Q: What does DFT-r2SCAN give for double perovskite barium gadolinium niobate(0 0 1) (space group No. 87) (slab: large)?
A: The ΔE_ads(OH) at the r²SCAN level is 0.168 eV.